We ran r²SCAN on fluorite-type cobalt disilicide (+6.75% shear strain between [110] and [001]) and found that its electronic DOS in a window of about ±0.2 eV centered on the Fermi energy is 0.335 states/eV per atom, its mean Fermi velocity ⟨v_F⟩ is 7.459 10⁵ m/s, its total energy per atom referenced to zero strain is 18.11 meV atom⁻¹ and its shear stress τ is 6.738 GPa.